SCAN run on SiGeN2O (Cc) (remark: doubtful) finished: orientationally averaged effective hole mass (harmonic average) = 5.013 m0
HSE06 run on antimony selenide (Pnma), atomically thin sheet, layer number N = 1 finished: calculated band-gap energy = 1.4 eV [measured: bulk Sb2Se3 (orthorhombic, Pnma): band gap = 1.2 eV (0 K, approximate)]
LDA run on ordered Al0.5In0.5P (P-4m2) finished: calculated band-gap energy = 1.5 eV [measured: Al0.5In0.5P (alloy, F-43m): smallest direct gap = 2.61 eV (film, 6e+17 carriers per cm³, p-type cladding layer in laser structure, photoreflectance)]
PET-MAD-S 1.6 (machine-learned potential) run on Pb2Ga2ZrCa (Amm2) finished: isotropic shear modulus μ (Hill approximation) = 27.91 GPa, modulus of elasticity (Hill average) = 70.94 GPa
LDA run on Pb3SiC2, substitutional fluorine on the carbon site (F_C) (4-fold site) in a sheet, 1-in-8 replacement (remark: doubtful) finished: WF = 4.9 eV
r2SCAN run on Ti5V3Si8 (Cmmm), neutral Ti vacancy (site 1 of 3), 32-atom cell, from the pure elements finished: E_form = 1.6 eV
PBE run on AlScBr6 (R-3) finished: formation energy per atom = -1.4 eV per atom
PBE+D3(BJ) run on GaInAl2TeSe3 (Cm) finished: calculated density = 4.619 g/cm^3, mean nearest-neighbour (NN) spacing = 2.497 Å, unit-cell edge length a = 16.64 Å, unit cell dimension b = 3.889 Å, unit-cell parameter c = 6.748 Å, angle between the a and c axes of the conventional cell = 96.69 °